With rev-vdW-DF2//r²SCAN+rVV10, we obtain for the reaction CH3* → CH2* + H* (decomposition of an adsorbed fragment; the group's H moves to a surface C atom that is two bonds from its site) at two neighbouring top atoms (C-CH3 and bare C) on otherwise H-covered diamond(111) (0.88 nm² cell) (remark: not checked against measurements) a reaction energy of 0.07 eV. With detailed balance with unit sticking on r²SCAN+rVV10//rev-vdW-DF2, we obtain for the Al(CH3)2F adsorbate on the Al/Ir-terminated IrAl(110) facet (remark: the same calculation in rev-vdW-DF2 missed its lab check on binding energies) a log₁₀ of the desorption rate coefficient in s⁻¹ at 200 °C of -6.1, a log₁₀ of the desorption rate coefficient in s⁻¹ at 300 °C of -1.8 and a log₁₀ of the desorption rate coefficient in s⁻¹ at 400 °C of 1.2. With ωB97M(2)//PBE0-D3(BJ), we obtain for the gas-phase reaction AlH(CH3)Cl → AlCl + CH4 (remark: not checked against measurements) a reaction enthalpy ΔrH at T = 298 K of 53.7 kJ/mol. With r2SCAN meta-GGA, we obtain for an O atom (bonded to 1 Ga and 3 Zn; 3.93 Å from the defect) at an O vacancy holding two H (charge +2; as one H on metal and a hydroxyl; the missing O was bonded to 2 In and 2 Ga; nearest metals Ga at 1.8 Å, Ga at 2.2 Å, In at 2.4 Å, In at 2.5 Å and Zn at 3.5 Å) in amorphous In-Ga-Zn oxide (In:Ga:Zn = 4:2:3) (remark: not checked against measurements; a learned potential made the glass; without the cell's charged background, about 0.2 eV higher per unit of positive charge; with the core hole its sign may differ) an initial-state O 1s core-level binding energy shift relative to the O average in the defect-free film of 0.29 eV and an initial-state contribution to the O 1s binding energy shift, referenced to the same atom with no defect present of 0.17 eV. With r²SCAN+rVV10, we obtain for a Si dangling bond backed by three C near the nitrided SiO2/4H-SiC interface on the polar faces (0.7 Å into the 4H-SiC from interface 1, the Si face, (0001), of 4H-SiC against nitrided SiO2, total charge 0, reaction: Si-H + H2O → Si-OH + H2) (remark: one path at one site in one model; not checked against measurements) an Ea,fwd of 1.37 eV, a reverse activation energy of 2.62 eV and a total-energy change from initial to final state of -1.25 eV. With r²SCAN+rVV10, we obtain for vacancy-compensated Bi-doped Pca2₁ ZrO2, Bi on 6.25% of cation sites and vacancies on 1.56% of O sites (stress-free, one quasi-random Zr30Bi2O63 cell) (remark: not checked against measurements) an a-axis lattice constant of 5.303 Å, a b-axis lattice constant of 5.076 Å and a unit-cell parameter c of 5.115 Å. Calculations on β-Ga2O3 (C2/m) with F on 1.11% of the O sites (6.3×10²⁰ cm⁻³) (periodic array of neutral dopants, site beside 3 Ga (1 of them tetrahedral), at the undoped r2SCAN lattice, site symmetry m, no spin-orbit coupling) with LAK on r²SCAN geometries (remark: not checked against measurements; another form is close in energy, and other methods may prefer it) yield a height of the Fermi level above the conduction band bottom for rigid-band doping of the pure crystal to the same free-electron density of 0.820 eV and a N(EF) of the undoped host with rigid bands filled to the same electron concentration of 1.4e+21 per eV per cm³. With optB88-vdW on rev-vdW-DF2 geometries, we obtain for an ordered monolayer of the alkene C12H7F17 (Si-H* + R-CH=CH2 → Si-CH2CH2R*, R = 1H,1H,2H,2H-perfluorodecyl) on Si(100)-(2×1), with one H on each dimer atom (remark: not checked against measurements; a small difference, which magnifies errors) an incremental reaction energy per added molecule (2.26 → 3.38 nm⁻², negative if exothermic) of -2.9 eV. With r²SCAN with half a core hole, we obtain for an O atom (neighbours Ga at 1.83 Å (which has 4 O), Zn at 2.00 Å (4 O), In at 2.08 Å (5 O)) in reduced-density amorphous InGaZnO4 (ρ = 4.75 g cm⁻³) (defect-free, quenched sample 1, 1 eV broadening, energy scale calibrated to ZnO's measured peak) (remark: such values missed their lab check; a learned potential made the glass) an E_onset (O K-edge, σ = 0.25 Mb) of 531.14 eV, a spectral centroid Ec of the oxygen K-edge absorption in the range 528 to 548 eV of 538.96 eV, an oxygen K-edge absorption peak energy (1st of 3 peaks) of 535.9 eV, an absorption peak position E_peak at the O K edge (peak 2 of 3) of 540.5 eV and an O K-edge absorption peak energy (3rd of 3 peaks) of 546.2 eV. With ωB97M-V//ωB97X-D3(BJ), we obtain for the gas-phase electron-impact dissociative ionization e + RhCl(CO)3 → Rh(CO)3⁺ + Cl + 2e (remark: not checked against measurements) a thermochemical threshold at 0 K of 10.98 eV. With rev-vdW-DF2, we obtain for the formation of 2 H* from surface-bound H2 on the (111) facet of Rh with 2.5 Cp rings per nm² already adsorbed (1.57 nm² cell) (remark: this method missed its lab check on clean surfaces' barriers; the clean surface's cell may differ in width; the top lies below the separated reactants or products) a change in transition-state energy from the clean surface, with both energies relative to the gas of 0.20 eV. With G0W0@r²SCAN + r²SCAN relaxation energies, we obtain for an interstitial W atom in BN (space group F-43m, no. 216) (remark: a lower state may be missing; not converged with the cell's size; spin-orbit coupling matters here, and is left out; less sure for a partly filled d or f shell; the host's gap may be too narrow; not checked against measurements) an ε(1+/0) − Ev of 2.86 eV. Calculations on PH2(tBu) adsorbed on α-cristobalite SiO2(101) with 4.9 single silanols per nm² (coverage 0.61 per nm², intact) with r²SCAN+rVV10 (remark: this method missed its lab check) yield an electronic adsorption energy ΔE_ads, exothermic negative of -0.60 eV. With r2SCAN meta-GGA, we obtain for the complex formed by an interstitial H atom and a Si substitutional on Zr in m-ZrO2 (charge -1, C1 symmetry, local vibrational mode: the highest of 6, mainly a stretch of Si-H) a ν_harm of 2700 cm^-1, a wavenumber ν̃ in the harmonic approximation for ²H on the defect's H site of 1942 cm^-1 and a wavenumber ν̃ in the harmonic approximation (Si-30 replacing Si-28 on the defect's Si site) of 2697 cm^-1. Calculations on a neutral Rh atom interacting with a neutral In atom in vacuum (lowest electronic state found) with scalar-relativistic r²SCAN yield an energy of the highest occupied orbital at an internuclear distance of 0.35 Å of -4.57 eV, an energy of the highest occupied orbital at an internuclear distance of 0.4 Å of -5.06 eV, an energy of the highest occupied orbital at an internuclear distance of 0.45 Å of -4.39 eV, an energy of the highest occupied orbital at an internuclear distance of 0.5 Å of -5.53 eV, an energy of the highest occupied orbital at an internuclear distance of 0.6 Å of -4.75 eV and an energy of the highest occupied orbital at an internuclear distance of 0.7 Å of -5.17 eV. With PBE0-D3(BJ), we obtain for the gas-phase reaction SnH3(OEt) → SnH4 + MeCHO (remark: not checked against measurements) a one-step enthalpic barrier at 298 K of 203.8 kJ/mol and a ΔS‡ (298 K, 1 bar), one step of -3 J/(mol K).